compound  symmetry  system  functional  remark  result
KSe3  No. 5  electrons  r2SCAN with spin–orbit coupling  The undoped crystal's own electrons and holes change the coefficient by 10 μV/K or more up to 10¹⁸ per cm³ at 600 K and up to 10¹⁹ at 900 K, and the second set's often at heavier doping and lower temperature too. Those values hang on the gap, and on giving electrons and holes the same relaxation time. r2SCAN usually makes a gap too narrow. HSE06 gives these bands a gap of 1.12 eV  thermoelectric power at 600 K and a carrier density of 1e+18 cm⁻³ -597 μV K⁻¹; thermoelectric power at 600 K and a carrier density of 1e+19 cm⁻³ -433 μV K⁻¹; thermoelectric power at 600 K and a carrier density of 1e+20 cm⁻³ -248 μV K⁻¹; thermoelectric power at 600 K and a carrier density of 1e+21 cm⁻³ -90 μV K⁻¹
Cs2NaMnF6  No. 139  -  r2SCAN+U  -  max. phonon frequency 574 cm^-1; frequency of the uppermost LO branch as q → 0 574 cm^-1; average phonon frequency ⟨ω⟩ 210 cm^-1; first-moment Debye temperature 403 K; largest phonon band gap 117 cm^-1; zero-point energy 39.0 meV/atom
TaO2F  No. 74  electrons  HSE06 with spin–orbit coupling  -  maximum PF/τ at 300 K with a Seebeck coefficient of at least 100 μV/K in magnitude 14 ×10¹⁰ W/(m K² s)
TmPdSn  No. 189  -  r2SCAN meta-GGA  -  thulium phonon band centre 92 cm^-1; palladium phonon band centre 118 cm^-1; tin phonon band centre 128 cm^-1
NaMo2(PO4)3  No. 5  -  r2SCAN+U  -  r.m.s. amplitude of vibration of phosphorus parallel to the a axis at 298 K 0.067 Å; root-mean-square displacement of phosphorus atoms along b at 298 K 0.067 Å; 298 K rms displacement ⟨u_c²⟩^(1/2) of phosphorus atoms 0.071 Å; r.m.s. amplitude of vibration of oxygen parallel to the a axis at 298 K 0.110 Å; root-mean-square displacement of oxygen atoms along b at 298 K 0.110 Å; 298 K rms displacement ⟨u_c²⟩^(1/2) of oxygen atoms 0.106 Å
CaGa2S4  Cccm  electrons  HSE06 with spin–orbit coupling  -  thermoelectric power at 900 K and a carrier density of 1e+18 cm⁻³ -664 μV K⁻¹; thermoelectric power at 900 K and a carrier density of 1e+19 cm⁻³ -466 μV K⁻¹; thermoelectric power at 900 K and a carrier density of 1e+20 cm⁻³ -271 μV K⁻¹; thermoelectric power at 900 K and a carrier density of 1e+21 cm⁻³ -98 μV K⁻¹
Ti3Ni4Bi4  I-42m  at 600 K  r2SCAN meta-GGA  -  a-axis lattice thermal conductivity of a single 100 nm grain 2.5 W m⁻¹ K⁻¹; lattice thermal conductivity along the b axis within a single 100 nm grain 2.5 W m⁻¹ K⁻¹; lattice thermal conductivity along the c axis within a single 100 nm grain 2.1 W m⁻¹ K⁻¹
Ba8SrB6N12  No. 221  electrons  HSE06 with spin–orbit coupling  -  peak relaxation-time-normalized power factor at 300 K 9.1 ×10¹⁰ W/(m K² s); peak relaxation-time-normalized power factor at 600 K 29 ×10¹⁰ W/(m K² s); peak relaxation-time-normalized power factor at 900 K 50 ×10¹⁰ W/(m K² s)
CaSc2ZrO6  No. 146  -  r2SCAN meta-GGA  signs depend on the cell's orientation  piezoelectric charge constant (d11) -1.8 pC/N; piezoelectric charge constant (d14) 1.1 pC/N; piezoelectric charge constant (d15) 2.9 pC/N; piezoelectric charge constant (d22) 0.4 pC/N; piezoelectric charge constant (d31) -0.7 pC/N; piezoelectric charge constant (d33) 4.5 pC/N
Na2P2S6  P21/m  -  r2SCAN meta-GGA  -  volume per atom 24 Å^3/atom
ordered CaGe0.5Si0.5N2  No. 82  -  r2SCAN meta-GGA  -  refractive index for light polarized perpendicular to the c axis 2.233; n (E ∥ c) 2.181
MnPS3  No. 162  at 300 kelvin  r2SCAN+rVV10  -  median phonon MFP for thermal transport 49 nm; median vg (heat carriers) 3.3 km/s; median lifetime of heat-carrying phonons 14 ps